## Os5Sc15C19 [Cm], wavelength: 633, thickness: 10
r²SCAN+rVV10 results
lowest of the three principal plasma energies: 0.99 eV
principal plasma energy ratio ħω_p,mid/ħω_p,max: 0.32
633 nm reflectivity: 47 %
localised surface plasmon Q factor (−ε1/ε2) for 633 nm light: 0.00
lightness L*: 73
a*: 2

## AlCu3Li7Ge4 [P-43m]
r²SCAN+rVV10 results
lowest of the three principal plasma energies: 5.58 eV
principal plasma energy ratio ħω_p,mid/ħω_p,max: 1
solar-weighted absorptance of a planar surface: 37 %
visible light transmittance of a film 10 nm thick: 72 %
localised surface plasmon Q factor (−ε1/ε2) for 633 nm light: 0.76
633 nm reflectivity: 41 %

## Re2U2C3 [C2/m], wavelength: 633, thickness: 10
r2SCAN results
lowest of the three principal plasma energies: 1.25 eV
principal plasma energy ratio ħω_p,mid/ħω_p,max: 0.88
633 nm reflectivity: 53 %
localised surface plasmon Q factor (−ε1/ε2) for 633 nm light: 0.00
lightness L*: 78
a*: -1

## Pd2Mg2GeTe [P-4m2]
r²SCAN+rVV10 results
lowest of the three principal plasma energies: 4.22 eV
principal plasma energy ratio ħω_p,mid/ħω_p,max: 1
solar-weighted absorptance of a planar surface: 46 %
visible light transmittance of a film 10 nm thick: 68 %
localised surface plasmon Q factor (−ε1/ε2) for 633 nm light: 0.70
633 nm reflectivity: 52 %

## CuSmAsO [P4/nmm]
r²SCAN+rVV10 results
lowest of the three principal plasma energies: 1.10 eV
principal plasma energy ratio ħω_p,mid/ħω_p,max: 1
solar-weighted absorptance of a planar surface: 59 %
visible light transmittance of a film 10 nm thick: 62 %
localised surface plasmon Q factor (−ε1/ε2) for 1064 nm light: 3.22
1064 nm reflectivity: 69 %

## ThLaBaTe3 [P3m1], wavelength: 633, thickness: 10
r2SCAN results
lowest of the three principal plasma energies: 2.40 eV
principal plasma energy ratio ħω_p,mid/ħω_p,max: 1
633 nm reflectivity: 24 %
localised surface plasmon Q factor (−ε1/ε2) for 633 nm light: 0.00
lightness L*: 53
a*: 2

## LiSc3O3N [Pm-3m]
r2SCAN results
lowest of the three principal plasma energies: 4.44 eV
principal plasma energy ratio ħω_p,mid/ħω_p,max: 1
solar-weighted absorptance of a planar surface: 47 %
visible light transmittance of a film 10 nm thick: 91 %
localised surface plasmon Q factor (−ε1/ε2) for 633 nm light: 0.77
633 nm reflectivity: 43 %

## Cu2Sm3O6 [I4/mmm]
r2SCAN results
lowest of the three principal plasma energies: 0.01 eV
principal plasma energy ratio ħω_p,mid/ħω_p,max: 1
solar-weighted absorptance of a planar surface: 69 %
visible light transmittance of a film 10 nm thick: 91 %
localised surface plasmon Q factor (−ε1/ε2) for 633 nm light: 0.00
633 nm reflectivity: 9 %